Calculated properties

r2SCAN meta-GGA gives cubic Sr2GaTaO6 [Fm-3m, no. 225] a shear modulus μ of 104 GPa, a Young's modulus E of 262 GPa, a Poisson's ratio (μ) of 0.26, a density ρ of 7.05 g/cc, a bulk modulus (K) of 183 GPa and a Ranganathan–Ostoja-Starzewski anisotropy index of 0.04.
r²SCAN+U predicts that 6H-Ba3Cr2WO9 [P6_3/mmc, no. 194] has a shear modulus μ of 86.7 GPa, a Young's modulus E of 216 GPa, a Poisson's ratio (μ) of 0.24, a density ρ of 7.07 g/cc, a bulk modulus (K) of 140 GPa and a Ranganathan–Ostoja-Starzewski anisotropy index of 0.04.
r²SCAN+rVV10 predicts that orthorhombic Ca2MnTe3 [Cmcm, no. 63] has a shear modulus μ of 12.0 GPa, a Young's modulus E of 31.8 GPa, a Poisson's ratio (μ) of 0.33, a density ρ of 4.69 g/cc, a bulk modulus (K) of 30.2 GPa and a Ranganathan–Ostoja-Starzewski anisotropy index of 7.7.
r2SCAN meta-GGA predicts that Y3Pd2Au3 [P-62m] has a shear modulus μ of 33.7 GPa, a Young's modulus E of 90.9 GPa, a Poisson's ratio (μ) of 0.35, a density ρ of 10.5 g/cc, a bulk modulus (K) of 98.3 GPa and a Ranganathan–Ostoja-Starzewski anisotropy index of 0.09.
r2SCAN meta-GGA predicts that trigonal La2O2(CN2) [P-3m1, no. 164] has a shear modulus μ of 19.4 GPa, a Young's modulus E of 54.8 GPa, a Poisson's ratio (μ) of 0.41, a density ρ of 4.99 g/cc, a bulk modulus (K) of 105 GPa and a Ranganathan–Ostoja-Starzewski anisotropy index of 8.1.
r2SCAN meta-GGA gives tetragonal Sc5Ni4Ag [P4/mmm, no. 123] a shear modulus μ of 41.5 GPa, a Young's modulus E of 110 GPa, a Poisson's ratio (μ) of 0.33, a density ρ of 5.74 g/cc, a bulk modulus (K) of 108 GPa and a Ranganathan–Ostoja-Starzewski anisotropy index of 0.13.
r2SCAN meta-GGA gives NbCuSi2 [P4/nmm] a shear modulus μ of 115 GPa, a Young's modulus E of 283 GPa, a Poisson's ratio (μ) of 0.23, a density ρ of 6.32 g/cc, a bulk modulus (K) of 172 GPa and a Ranganathan–Ostoja-Starzewski anisotropy index of 0.19.
r2SCAN meta-GGA predicts that CaY3Mg8 [P3m1] has a shear modulus μ of 26.9 GPa, a Young's modulus E of 66.2 GPa, a Poisson's ratio (μ) of 0.23, a density ρ of 2.61 g/cc, a bulk modulus (K) of 41.2 GPa and a Ranganathan–Ostoja-Starzewski anisotropy index of 0.13.
r2SCAN meta-GGA gives orthorhombic Ba2GeN2 [Cmce, no. 64] a shear modulus μ of 20.1 GPa, a Young's modulus E of 53.1 GPa, a Poisson's ratio (μ) of 0.32, a density ρ of 5.56 g/cc, a bulk modulus (K) of 49.8 GPa and a Ranganathan–Ostoja-Starzewski anisotropy index of 0.58.
r²SCAN+U+rVV10 gives triclinic Fe(N2H5)2(SO4)2 [P-1, no. 2] a shear modulus μ of 20.4 GPa, a Young's modulus E of 53.2 GPa, a Poisson's ratio (μ) of 0.30, a density ρ of 2.44 g/cc, a bulk modulus (K) of 41.7 GPa and a Ranganathan–Ostoja-Starzewski anisotropy index of 1.8.
r2SCAN meta-GGA gives tetragonal Sc4HfAg3 [P4/mmm, no. 123] a shear modulus μ of 34.9 GPa, a Young's modulus E of 92.0 GPa, a Poisson's ratio (μ) of 0.32, a density ρ of 6.82 g/cc, a bulk modulus (K) of 84.6 GPa and a Ranganathan–Ostoja-Starzewski anisotropy index of 0.77.
r2SCAN meta-GGA gives monoclinic Y4PS2 [C2/m, no. 12] a shear modulus μ of 44.5 GPa, a Young's modulus E of 112 GPa, a Poisson's ratio (μ) of 0.26, a density ρ of 4.42 g/cc, a bulk modulus (K) of 76.2 GPa and a Ranganathan–Ostoja-Starzewski anisotropy index of 0.06.
r2SCAN meta-GGA predicts that tetragonal Hf3ZrFe4 [P4/mmm, no. 123] has a shear modulus μ of 77.1 GPa, a Young's modulus E of 197 GPa, a Poisson's ratio (μ) of 0.28, a density ρ of 11.3 g/cc, a bulk modulus (K) of 146 GPa and a Ranganathan–Ostoja-Starzewski anisotropy index of 0.36.
r2SCAN meta-GGA gives hexagonal SmZnTl [P6_3/mmc, no. 194] a shear modulus μ of 48.1 GPa, a Young's modulus E of 117 GPa, a Poisson's ratio (μ) of 0.21, a density ρ of 9.74 g/cc, a bulk modulus (K) of 66.0 GPa and a Ranganathan–Ostoja-Starzewski anisotropy index of 0.33.
r²SCAN+rVV10 predicts that La6Co2Rh [P-31m] has a shear modulus μ of 6.4 GPa, a Young's modulus E of 17.4 GPa, a Poisson's ratio (μ) of 0.36, a density ρ of 6.22 g/cc, a bulk modulus (K) of 19.2 GPa and a Ranganathan–Ostoja-Starzewski anisotropy index of 5.0.
r2SCAN meta-GGA predicts that tetragonal Y2ScGa9 [P4/mmm, no. 123] has a shear modulus μ of 40.4 GPa, a Young's modulus E of 103 GPa, a Poisson's ratio (μ) of 0.27, a density ρ of 6.38 g/cc, a bulk modulus (K) of 75.1 GPa and a Ranganathan–Ostoja-Starzewski anisotropy index of 0.00.
r2SCAN meta-GGA gives monoclinic Gd2Si2O7 [P2_1/c, no. 14] a shear modulus μ of 53.7 GPa, a Young's modulus E of 139 GPa, a Poisson's ratio (μ) of 0.29, a density ρ of 6.14 g/cc, a bulk modulus (K) of 109 GPa and a Ranganathan–Ostoja-Starzewski anisotropy index of 1.5. In experiments on Gd2Si2O7 (phase not stated), the density is 5.34 g/cm³.
r2SCAN meta-GGA predicts that tetragonal PrPd2Si2 [I4/mmm, no. 139] has a shear modulus μ of 62.4 GPa, a Young's modulus E of 162 GPa, a Poisson's ratio (μ) of 0.30, a density ρ of 7.61 g/cc, a bulk modulus (K) of 133 GPa and a Ranganathan–Ostoja-Starzewski anisotropy index of 0.25.
r2SCAN meta-GGA gives BaPt2Ga [Pmmn] a shear modulus μ of 23.9 GPa, a Young's modulus E of 64.1 GPa, a Poisson's ratio (μ) of 0.34, a density ρ of 10.4 g/cc, a bulk modulus (K) of 67.4 GPa and a Ranganathan–Ostoja-Starzewski anisotropy index of 1.2.